- PtNi5 (P4/mmm, No. 123): MACE-MPA-0 (machine-learned potential) volume 11.9 Å³ per atom
- tricopper silicide (Cu3Si) (P4/mmm, No. 123): r²SCAN volume 11.8 Å³ per atom
- Hf4NiAl (I422): r²SCAN volume 18.9 Å³ per atom
- Ca2AlF8 (C2/m, No. 12): GGA-PBEsol volume 12.6 Å³ per atom